Computed values

1. FeCoPt (I4mm): MS0 magnetic moment per atom 1.72 μ_B/atom
2. In3Al2N3P2 (Cm), (010) face, 5.4 Å film: PBEsol surface energy σ 1.06 J m⁻²
3. CsKMgPb (Ama2): HISS calculated widest DOS gap near the Fermi level EF 0.330 eV, calculated E_gap (HOMO-LUMO) 0.330 eV
4. HgC4N2H4Br2 (C2/m), neutral vacant H site, 26-atom cell: HSE06+D3 average displacement of first-nearest-neighbor atoms away from the defect site 0.017 Å, largest displacement magnitude among host-lattice atoms 0.105 Å
5. Ti4MoNi (P4/mmm), (110) surface, 4.4 Å film: r²SCAN mean NN distance 2.449 Å, height difference between the highest and lowest nuclei in the film 2.184 Å, shortest interatomic distance 2.371 Å
6. TiMo3Se8 (Pmm2), neutral Se vacancy (site 3 of 4), 48-atom cell, from the pure elements: HSE06 (remark: doubtful: it includes the strain energy of another functional's geometry) E_form 3.20 eV
7. MnFe2Ni (P-6m2), (11-20) face, 4.9 Å film: r²SCAN (remark: doubtful) work function Φ 3.95 eV
8. Sr2AlNbO6 (Fm-3m), Pt substituting for Nb, 1 in 4: r²SCAN lattice parameter along the a axis 7.778 Å, average distance from the dopant site to its 6 nearest neighbors 1.978 Å, relative change in mean atomic volume -0.440 %
9. Fe7GaAl4 (P-3m1): PBEsol polycrystalline shear wave velocity 3.361 km/s, θD^el 488.9 K
10. AgCu6 (Immm), (100) surface, 3.9 Å film: r²SCAN surface energy σ 1.65 J m⁻²
11. kesterite Cu2ZnSnSe4 (I-4), Ga substituting for Sn, 1 in 4: vdW-DF-cx (remark: doubtful: it includes the strain energy of another functional's geometry) substitution energy E_sub -0.56 eV
12. NbNiSi (P4/nmm), (100) face, 3.5 Å film: r2SCAN+rVV10 DOS within ~0.2 eV of EF 0.761 states/eV per atom
13. La3Rh2CuIn3 (P-62m), (10-10) face, 13.0 Å film: PBEsol work function Φ 2.77 eV
14. UCuSb2 (P4/nmm), (100) face, 8.6 Å film: PBEsol magnetic moment per atom 0.57 μ_B/atom
15. LiSr4Fe3O12 (Im-3m), neutral Sr vacancy, 40-atom cell: PBEsol DOS within ~0.4 eV of EF 0.533 states/eV per atom, total spin moment per cell 20.69 Bohr magnetons, max. atomic spin moment ms 2.200 Bohr magnetons
16. Cd2Zn5S6Se (R3m): r²SCAN lattice parameter along the a axis 3.913 Å, cell length c 68.22 Å